| Compound | Space group | Case | Method | Nearest I–Rh separation [Å] | Nearest I–Si separation [Å] | Distance from I to the nearest ideal Si lattice site (vacant) [Å] | off-centre distance of I from the nearest Rh vacancy site [Å] |
|---|---|---|---|---|---|---|---|
| RhSi (rhodium silicide) | Pnma | interstitial iodine (I_i) diffusion, at rest I takes a site of Si and pushes that atom out, at the highest saddle for diffusion within the (100) plane, I next to 4 Rh and 6 Si, host Si/Rh displaced off the lattice sites | r2SCAN | 2.42 | 2.53 | 0.97 | 1.7 |